According to LAK, K2NiF4-type Sr2SnO4 (I4/mmm) (1.5 GPa) has a direction-averaged hole mass m_h (harmonic mean) of 1.406 m₀. According to r²SCAN, HfO2 (Pbcn) (+0.75% uniaxial strain along [001]) (remark: doubtful: two programs disagree under PBEsol) has a direction-averaged hole mass m_h (harmonic mean) of 1.764 m₀. According to AM05, InTaO4 (Cmcm) ((001) biaxial strain, ε = -2.4%) has a direction-averaged hole mass m_h (harmonic mean) of 1.439 m₀. At the PBEsol level, AuAl2S3I (Cm) shows a direction-averaged hole mass m_h (harmonic mean) of 1.278 m₀. According to PBEsol+D3(BJ), AgCd2GaS4 (Pmn21) has a direction-averaged hole mass m_h (harmonic mean) of 0.419 m₀. At the r2SCAN+D3(BJ) level, C10H4N2S2 (P21/c) (+2% biaxial strain in the (010) plane) shows a direction-averaged hole mass m_h (harmonic mean) of 2.658 m₀. According to LDA, Rb3NbSe3Te (Cc) has a direction-averaged hole mass m_h (harmonic mean) of 1.934 m₀. According to r²SCAN, SrMgSn2O6 (R3) (remark: doubtful) has a direction-averaged hole mass m_h (harmonic mean) of 3.116 m₀. According to PBEsol, Rb2Sb2TeSe3 (P1) (remark: doubtful) has a direction-averaged hole mass m_h (harmonic mean) of 1.690 m₀. According to mBJ, C3H9ClSn (P2_1/m) (remark: doubtful) has a direction-averaged hole mass m_h (harmonic mean) of 5.834 m₀. At the TASK level, PbTaNbV2O11 (R3m) shows a direction-averaged hole mass m_h (harmonic mean) of 2.114 m₀. According to PBEsol+D3(BJ), 2H-CuGaO2 (P63/mmc) (remark: doubtful) has a direction-averaged hole mass m_h (harmonic mean) of 3.394 m₀. According to r²SCAN, CsAgO2 (Cmcm) (remark: doubtful) has a direction-averaged hole mass m_h (harmonic mean) of 3.378 m₀. According to r²SCAN, ordered Ga0.25Al0.75P0.5Sb0.5 (Amm2) has a direction-averaged hole mass m_h (harmonic mean) of 0.234 m₀. According to SG4, Pb2Zn2SSe3 (R3m) has a direction-averaged hole mass m_h (harmonic mean) of 0.525 m₀. According to TASK, AuBiO2 (P6_3/mmc) has a direction-averaged hole mass m_h (harmonic mean) of 1.379 m₀. At the LDA (VWN) level, MnS (I-4m2) shows a direction-averaged hole mass m_h (harmonic mean) of 1.052 m₀ and a largest atomic spin magnetic moment of 3.948 μB. Experiment gives MnS (α, Fm-3m) an ordered moment of 5 μB (for Mn, low temperature, neutron diffraction). According to OFR2, ordered Ga0.6Al0.4P0.8Sb0.2 (Imm2) ((001) biaxial strain, ε = +3%) has a direction-averaged hole mass m_h (harmonic mean) of 0.248 m₀. At the r²SCAN level, Cu2CdSiS2Se2 (C2) (+2.25% [100]/[010] shear strain) shows a direction-averaged hole mass m_h (harmonic mean) of 0.458 m₀, an E(ε) − E(0) of 1.304 meV per atom and a shear stress component of 0.899 GPa. At the r2SCAN+D4 level, CO2 (Pbcn) (1 GPa) (remark: doubtful) shows a direction-averaged hole mass m_h (harmonic mean) of 3.029 m₀. At the r²SCAN level, Li2HgSiSe3Te (P1) (P1 order with 50% unlike pairs) shows a direction-averaged hole mass m_h (harmonic mean) of 0.868 m₀ and an energy relative to the Cm ordering of 9.208 meV per atom. According to r²SCAN, ordered Zr0.75Ti0.25O2 (I-42m) (+1.6% biaxial strain in (001), no Poisson relaxation) (remark: doubtful) has a direction-averaged hole mass m_h (harmonic mean) of 1.802 m₀. At the N12 level, C8H8N18O8 (P-1) (+2% biaxial strain in (001), no Poisson relaxation) (remark: doubtful: the result may have an error that comes from the set-up or the analysis) shows a direction-averaged hole mass m_h (harmonic mean) of 6.423 m₀. At the GAM level, ordered Mg0.5Cd0.5TlF3 (P4/mmm) (12 GPa) (remark: doubtful) shows a direction-averaged hole mass m_h (harmonic mean) of 1.641 m₀.